Computed values

[DFT-LDA] monoclinic ordered InBr0.75Cl0.25 (space group Cm) (remark: doubtful: it includes the strain energy of another functional's geometry): formation energy referenced to the Cmcm phases of InBr and InCl = 6.356 meV atom⁻¹